Calculated properties

| crystal | case | functional | remark | result |
|---|---|---|---|---|
| ferroelectric orthorhombic (Pca2_1) Hf0.5Zr0.5O2(111) sandwiched between short-circuited Pt(111) electrodes | 4 cation planes thick, ordered alloy, fcc Pt strained to fit the film, abrupt single-domain model, polarization counted from cubic fluorite, at the interface that the polarization points toward | r2SCAN+rVV10 | not checked against measurements; an electrode reconstructed | areal number density of film O to electrode Pt contacts 4.4 per nm²; minimum distance between O in the film and Pt in the electrode 2.06 angstrom; average O(film)–Pt(electrode) bond length 2.07 angstrom; areal number density of film Hf to electrode Pt contacts 15.5 per nm²; minimum distance between Hf in the film and Pt in the electrode 2.88 angstrom; average Hf(film)–Pt(electrode) bond length 3.35 angstrom |
| a shorted capacitor of tetragonal (P4mm) PbTiO3 (001) between Pt(001) electrodes | 17 cation planes thick, ending in TiO2, fcc Pt strained to fit the film, abrupt single-domain model, with Nb in place of all the outermost cations at its top interface, polarized away from the top interface, at the interface that the polarization points away from | r2SCAN+rVV10 | not checked against measurements | areal number density of film O to electrode Pt contacts 13.3 per nm²; minimum distance between O in the film and Pt in the electrode 2.25 angstrom; average O(film)–Pt(electrode) bond length 2.25 angstrom; areal number density of film Nb to electrode Pt contacts 26.6 per nm²; minimum distance between Nb in the film and Pt in the electrode 3.04 angstrom; average Nb(film)–Pt(electrode) bond length 3.04 angstrom |
| a shorted capacitor of tetragonal (P4mm) BaTiO3 (001) between Pt(001) electrodes | 17 cation planes thick, ending in BaO, at -1% biaxial strain, fcc Pt strained to fit the film, abrupt single-domain model, at the interface that the polarization points away from | r2SCAN+rVV10 | not checked against measurements | areal number density of film O to electrode Pt contacts 6.5 per nm²; minimum distance between O in the film and Pt in the electrode 2.08 angstrom; average O(film)–Pt(electrode) bond length 2.08 angstrom; areal number density of film Ba to electrode Pt contacts 32.4 per nm²; minimum distance between Ba in the film and Pt in the electrode 2.92 angstrom; average Ba(film)–Pt(electrode) bond length 3.56 angstrom |